Simulation summary

Crystal  Space group  Theory  Result
Tl2SrMgCl6  R-3, rhombohedral  r2SCAN+rVV10  E_hull 42 meV per atom; cohesive energy per atom 3.64 eV atom⁻¹; volumetric mass density 4.34 g/cm^3; heat of formation with spin-orbit effects included -1.971 eV atom⁻¹
ScZrCr4  I-4m2, tetragonal  r²SCAN  mean Bader charge on scandium atoms 1.41 e; mean Bader charge on zirconium atoms 1.00 e; mean Bader charge on chromium atoms -0.60 e
KLiMn(CO3)(PO4)  P21, monoclinic  HSE06  calculated band gap Eg 3.57 eV
Rh3AuAl4  P4/mmm, tetragonal  r²SCAN  Rh-4d N(EF) per eV per Rh atom 0.31; Au-5d N(EF) per eV per Au atom 0.070; Al-3p N(EF) per eV per Al atom 0.14